Calculated properties

| crystal | case | method | remark | static relative permittivity εr (lowest principal value) | second-largest eigenvalue of the total (electronic + ionic) dielectric tensor | maximum static dielectric eigenvalue ε_max |
|---|---|---|---|---|---|---|
| (Sc, Cl) co-doped rutile TiO2 with 2 Sc replacing Ti and 2 Cl replacing O in 8 formula units | lowest arrangement found, stress-free, space group Imma, the ideal rutile cell's axes a ≤ b, single domain at 0 K and fixed strain | PBEsol | the same calculation in r2SCAN+rVV10 missed its lab check; a very soft mode makes the permittivity uncertain along one axis; functionals disagree over twofold along one direction; its symmetry isn't settled; undoped rutile TiO2 comes out much too soft | 60.4 | 256 | 1520 |
| BaZrO3 perovskite | (111) film at +2% biaxial strain, space group R-3c, pseudocubic axes a ≤ b ≤ c, single domain at 0 K and fixed strain | LDA | not checked against measurements | 54.6 | 58.4 | 58.7 |
| LaScO3 perovskite | (111) film at +2% biaxial strain, space group P21/c, pseudocubic axes a ≤ b ≤ c, single domain at 0 K and fixed strain | r2SCAN+rVV10 with PBEsol's Born charges and ε∞ | not checked against measurements | 30.2 | 30.9 | 34.9 |
| anatase TiO2 co-doped with 1 Nd and 1 Ta on Ti sites per 8 formula units | lowest arrangement found, stress-free, space group P1, the ideal anatase cell's axes a ≤ b, single domain at 0 K and fixed strain | PBEsol | the same calculation in r2SCAN+rVV10 missed its lab check; the cell is polar, so this may be a frozen ferroelectric's response | 24.0 | 50.6 | 53.4 |
| 8-formula-unit perovskite SrTiO3 cell containing 1 N and 1 F in place of O atoms | lowest arrangement found, stress-free, space group P1, pseudocubic axes a ≤ b ≤ c, single domain at 0 K and fixed strain | PBEsol | the same calculation in r2SCAN+rVV10 missed its lab check; a very soft mode makes the permittivity uncertain along one axis; functionals disagree on how polar it is; the cell is polar, so this may be a frozen ferroelectric's response; its symmetry isn't settled; omits the quantum motion that keeps real SrTiO3 non-polar | 80.7 | 261 | 570 |
| (Al, F) co-doped rutile TiO2 with 1 Al replacing Ti and 1 F replacing O in 8 formula units | lowest arrangement found, (110) film at 0% biaxial strain, space group Cm, the ideal rutile cell's axes a ≤ b, single domain at 0 K and fixed strain | LDA | the same calculation in r2SCAN+rVV10 missed its lab check; the cell is polar, so this may be a frozen ferroelectric's response; undoped rutile TiO2 comes out much too soft | 69.2 | 94.5 | 122 |
| anatase-type TiO2 containing 1 oxygen vacancy and 2 Ti-site Nd for every 12 formula units | lowest arrangement found, stress-free, space group P1, the ideal anatase cell's axes a ≤ b, single domain at 0 K and fixed strain | LDA | the same calculation in r2SCAN+rVV10 missed its lab check; the anatase cell is partly reconstructed | 19.9 | 24.7 | 27.9 |
| CaTiO3 perovskite | (001) film clamped to the lattice of LaNiO3, space group P21/m, pseudocubic axes a ≤ b, single domain at 0 K and fixed strain | LDA | the same calculation in r2SCAN+rVV10 missed its lab check; functionals disagree over twofold along one direction; r2SCAN+rVV10 overestimates undoped CaTiO3's permittivity | 147 | 160 | 231 |